Calculated properties

formula, space group, case, functional, remark, result
(10-10) Na6CoSe4 surface, P6_3mc, "Na-terminated, with 2 Na beneath, from the bulk band edges", HSE06 hybrid DFT, -, electron affinity χ 1.38 eV
(001) LaYCuSi3 surface, Fmmm, "terminated by a half-occupied layer of La, with 2 Si beneath", r2SCAN meta-GGA, -, workfunction 2.52 eV
BaMnO(BO3), Pnma, "(100) surface, terminated by a half-occupied layer of O, with B beneath, from the bulk band edges", HSE06 hybrid DFT, -, ionization potential (IP) 6.39 eV
HfZrO4, Pc, "Al on Zr's site next to Si on Hf's site, an ordered alloy", PBE0, some electrons of Al_Zr–Si_Hf(-2) may be the host's own, "association energy ((Al_Zr-Si_Hf)′′ from Al_Zr′ + Si_Hf′, positive if bound) 0.24 eV"